Calculated properties

compound	symmetry	system	theory	result
tetragonal NbCrN	P4/nmm, #129	-1% uniaxial deformation along [001]	HSE06	lowest optical phonon frequency at Γ (imaginary shown as negative) 147.3 cm⁻¹
cubic Rb3RhH6	Fm-3m, #225	-2.4% [110] uniaxial strain, lateral dimensions fixed	r²SCAN	lowest optical phonon frequency at Γ (imaginary shown as negative) 78.90 cm⁻¹; mean electronic dielectric constant ε_∞ 3.246; n_∞ (orientational average) 1.802
Ca2Cu2AsSb	P-6m2	+2.4% biaxial strain in the (10-10) plane, other dimensions held	MACE-MPA-0 (machine-learned potential)	lowest optical phonon frequency at Γ (imaginary shown as negative) 61.63 cm⁻¹
In4LaCd	P4/mmm	-	HSE06	lowest optical phonon frequency at Γ (imaginary shown as negative) 40.55 cm⁻¹
tetragonal Ga4BAs5	I-4m2, #119	+2% [100] uniaxial strain, lateral dimensions fixed	r²SCAN	lowest optical phonon frequency at Γ (imaginary shown as negative) 65.39 cm⁻¹
orthorhombic ordered In0.8Al0.2P	Imm2, #44	-	PBEsol	lowest optical phonon frequency at Γ (imaginary shown as negative) 55.19 cm⁻¹
ScRhGaAl4	P4/mmm	-	PBEsol	lowest optical phonon frequency at Γ (imaginary shown as negative) 131.4 cm⁻¹; 300 K lattice-scattering resistivity in the basal plane 11.71 μΩ·cm; ρ_ph(300 K) along c 17.89 μΩ·cm; total EPC strength λ 0.273; conduction-electron mean free path at room temperature 12.05 nm
B19 WIr	-	-	optB88-vdW	lowest optical phonon frequency at Γ (imaginary shown as negative) 91.10 cm⁻¹
monoclinic BaPtP2	P2/m, #10	-	HSE06	lowest optical phonon frequency at Γ (imaginary shown as negative) 73.34 cm⁻¹
orthorhombic W3VCN	Imm2, #44	-	MACE-MPA-0 (machine-learned potential)	lowest optical phonon frequency at Γ (imaginary shown as negative) 80.14 cm⁻¹
rhombohedral SrMg2P2O8	R-3, #148	cell parameters taken from BaMg2P2O8	r2SCAN+D4	lowest optical phonon frequency at Γ (imaginary shown as negative) 47.96 cm⁻¹; mean electronic dielectric constant ε_∞ 2.658; n_∞ (orientational average) 1.630; optical birefringence (extraordinary minus ordinary) 0.000
trigonal In2GaTeSe2	P3m1, #156	-0.8% uniaxial deformation along [11-20]	PET-OMAD-S+D3(BJ) (machine-learned potential)	lowest optical phonon frequency at Γ (imaginary shown as negative) 13.03 cm⁻¹
orthorhombic BaAgZn2Ga	Imm2, #44	at a pressure of 4 GPa	r²SCAN	lowest optical phonon frequency at Γ (imaginary shown as negative) 42.77 cm⁻¹
Na2K3Br5	C2/m	on the lattice of Na2Tl3Br5	PBEsol	lowest optical phonon frequency at Γ (imaginary shown as negative) 40.91 cm⁻¹; mean electronic dielectric constant ε_∞ 2.744; n_∞ (orientational average) 1.656
monoclinic ordered ZnSe0.6S0.2Te0.2	Cm, #8	-	PBEsol	lowest optical phonon frequency at Γ (imaginary shown as negative) 48.10 cm⁻¹
tetragonal BeHg2Zn2Se5	I-4m2, #119	-	HSE06	lowest optical phonon frequency at Γ (imaginary shown as negative) 26.97 cm⁻¹
WSSe	P-6m2	-	LDA	lowest optical phonon frequency at Γ (imaginary shown as negative) 26.98 cm⁻¹
cubic MnSTe	F-43m, #216	cell parameters taken from ReSTe	PBEsol	lowest optical phonon frequency at Γ (imaginary shown as negative) 88.56 cm⁻¹
In2Ga2AsSb3	Cm	at 3 GPa	PBEsol	lowest optical phonon frequency at Γ (imaginary shown as negative) 30.36 cm⁻¹
MnP-type WP	Pnma	+4.5% biaxial strain in the (001) plane, other dimensions held	r²SCAN	lowest optical phonon frequency at Γ (imaginary shown as negative) 103.7 cm⁻¹
orthorhombic ordered Hg0.5Zn0.5S	Pmn21, #31	-	r²SCAN	lowest optical phonon frequency at Γ (imaginary shown as negative) 22.43 cm⁻¹
PbTe	P63/mmc	+2.4% biaxial strain in the (11-20) plane	MACE-MPA-0 (machine-learned potential)	lowest optical phonon frequency at Γ (imaginary shown as negative) -39.92 cm⁻¹
tetragonal potassium niobium oxide (KNbO3)	P4mm, #99	-1.5% uniaxial deformation along [001]	optB88-vdW	lowest optical phonon frequency at Γ (imaginary shown as negative) -169.6 cm⁻¹
Pd3PtAg2S6	P-3m1	at 8 GPa	HSE06	lowest optical phonon frequency at Γ (imaginary shown as negative) 66.18 cm⁻¹